{"compound": "CoPt4Ni", "space_group": "P4/mmm", "system": "(110) surface, 5.7 Å film", "method": "DFT-HSE06", "DOS within ~0.2 eV of EF [states/eV per atom]": 0.482, "spin polarization around the Fermi energy [%]": -28.76, "max. atomic spin moment ms [μB]": 2.564}
{"compound": "Y2Co3Ge", "space_group": "P63/mmc", "method": "DFT-r2SCAN", "volume per atom [Å³ per atom]": 15.5}
{"compound": "RbTiSe2", "space_group": "C2/c", "system": "(001) surface, 8.3 Å film", "method": "HSE03", "max. atomic spin moment ms [μB]": 0.854}
{"compound": "BaHCl2", "space_group": "P2/m", "method": "DFT-r2SCAN", "bulk modulus K [GPa]": 33}
{"compound": "Co3In2O8", "space_group": "C2/m", "method": "DFT-r2SCAN", "volume per atom [Å³ per atom]": 10.4}
{"compound": "monoclinic HfK2Se4Sn", "space_group": "P2/m, monoclinic", "system": "neutral vacant K site (VK) (site 2 of 2), 32-atom simulation cell, with respect to the elemental phases", "method": "MACE-MPA-0 (machine-learned potential)", "formation enthalpy [eV]": 1.42}
{"compound": "monoclinic Mo3Si4Ti2", "space_group": "P21/c, monoclinic", "method": "HISS", "DOS within ~0.4 eV of EF [states/eV per atom]": 0.446}
{"compound": "orthorhombic SSe2Sn2Te(110) surface", "space_group": "Imm2, orthorhombic", "system": "thickness t = 16.3 Å", "method": "DFT-r2SCAN", "remark": "doubtful: it includes the strain energy of another functional's geometry", "surface energy [J m⁻²]": 0.28}
{"compound": "orthorhombic CuSc3(010) surface", "space_group": "Pnma, orthorhombic", "system": "thickness t = 8.7 Å", "method": "DFT-PBEsol", "surface energy [J m⁻²]": 1.55}
{"compound": "Cu2SnS2Se", "space_group": "Cmc21", "system": "(110) surface, 11.6 Å film", "method": "N12-SX", "E_vac − E_CBM [eV]": 4.58}
{"compound": "orthorhombic Ba2Cu3O5(010) surface", "space_group": "Immm, orthorhombic", "system": "thickness t = 3.9 Å", "method": "DFT-PBEsol", "workfunction [eV]": 2.88}
{"compound": "hexagonal Co3N", "space_group": "P6322, hexagonal", "system": "P atom occupying a N lattice site (PN), site fraction 1/6", "method": "DFT (LDA)", "remark": "doubtful: it includes the strain energy of another functional's geometry", "ΔE_sub [eV]": 1.50}
{"compound": "rhombohedral Ag3As2K3", "space_group": "R-3m, rhombohedral", "method": "DFT-PBEsol", "bulk modulus K [GPa]": 27}
{"compound": "CrRh8", "space_group": "I4/mmm", "system": "neutral Rh vacancy (next to 2 Cr and 10 Rh), 27-atom cell, Rh-rich", "method": "DFT-r2SCAN", "remark": "doubtful: the cells may differ in a second way, such as a distortion that only some of them made, so their differences needn't come from the stated change", "formation enthalpy [eV]": 2.36}
{"compound": "tetragonal SiTa2", "space_group": "I4/mcm, tetragonal", "observed": "band gap 0 eV (metallic, no gap)", "method": "r2SCAN+SOC", "theoretical energy gap [eV]": 0.00}
{"compound": "cubic N2Si(110) surface", "space_group": "Pa-3, cubic", "system": "thickness t = 9.4 Å", "method": "WC", "E_vac − E_CBM [eV]": 4.78}
{"compound": "tetragonal AgAu3Ca4Pb8", "space_group": "I-42m, tetragonal", "method": "BEEF-vdW", "DOS within ~0.4 eV of EF [states/eV per atom]": 0.482}
{"compound": "orthorhombic K2NbO6Ta", "space_group": "Imm2, orthorhombic", "method": "DFT-r2SCAN", "a-axis lattice constant [Å]": 5.676, "b [Å]": 7.959, "cell length c [Å]": 5.688}
{"compound": "NaMnCl3", "space_group": "R-3", "system": "Fe substituting for Mn, 1 in 6", "method": "vdW-DF", "remark": "doubtful: it includes the strain energy of another functional's geometry", "ΔE_sub [eV]": 1.45}
{"compound": "Sr2HfPbO6", "space_group": "P21/c", "system": "(010) surface, 8.8 Å film", "method": "HISS", "E_vac − E_CBM [eV]": 3.78}
{"compound": "L12 TbTl3", "method": "DFT-HSE06", "remark": "not the ground state", "theoretical energy gap [eV]": 0.00}
{"compound": "HfGeO4", "space_group": "I41/a", "system": "(101) surface, 8.8 Å film", "method": "DFT-PBEsol", "surface energy [J m⁻²]": 1.70}
{"compound": "monoclinic Au7Cd3", "space_group": "C2/m, monoclinic", "method": "DFT-PBEsol", "enthalpy of formation [eV/atom]": -0.14}
{"compound": "post-perovskite GeMgO3", "space_group": "Cmcm, orthorhombic", "system": "In atom occupying a Ge lattice site (InGe), 25% In-doped", "method": "DFT-PBEsol", "net spin magnetization integrated over the cell [μB]": 1, "max. atomic spin moment ms [μB]": 0.198}
{"compound": "tetragonal Mo2RhV3(101) surface", "space_group": "P4/mmm, tetragonal", "system": "thickness t = 8.6 Å", "method": "HISS", "remark": "doubtful: it includes the strain energy of another functional's geometry", "surface energy [J m⁻²]": 3.06}
{"compound": "monoclinic Bi5S7", "space_group": "C2/m, monoclinic", "system": "neutral vacant Bi site (VBi) (site 1 of 3), simulation box of 36 atoms", "method": "DFT-r2SCAN", "average displacement of first-nearest-neighbor atoms away from the defect site [Å]": -0.060, "maximum atomic displacement in the host lattice [Å]": 0.327}
{"compound": "monoclinic CdO7V2Zn", "space_group": "C2, monoclinic", "method": "DFT-PBEsol", "average distance d_avg from Cd to the 6 nearest atoms [Å]": 2.321, "average distance d_avg from Zn to the 6 nearest atoms [Å]": 2.104}
{"compound": "H2MgHgO2F2", "space_group": "Pm", "method": "DFT-PBEsol", "shear sound speed (polycrystalline) [km s⁻¹]": 1.726, "θD from the mean sound velocity [K]": 265.8}
{"compound": "tetragonal AgAlAu2", "space_group": "P4/mmm, tetragonal", "method": "DFT-HSE06", "remark": "doubtful", "mean Fermi speed [10⁵ m/s]": 12.68}
{"compound": "TaNiGa", "space_group": "P-6m2", "method": "DFT-PBEsol", "remark": "without LO-TO splitting", "highest optical phonon frequency at Γ [cm⁻¹]": 292}
{"compound": "ScZrRuIn", "space_group": "P4mm", "system": "Ti substituting for Sc, 1 in 8", "method": "DFT-r2SCAN", "ΔE_sub [eV]": 0.71}
{"compound": "orthorhombic AlCa2Pt3Si4", "space_group": "C222, orthorhombic", "system": "Ni atom occupying a Pt lattice site (NiPt) (4-fold site), site fraction 1/9", "method": "DFT-PBEsol", "a-axis lattice constant [Å]": 5.747, "b [Å]": 5.768, "cell length c [Å]": 10.33, "average distance from the dopant site to its 4 nearest neighbors [Å]": 2.443, "relative change in volume per atom [%]": -0.816}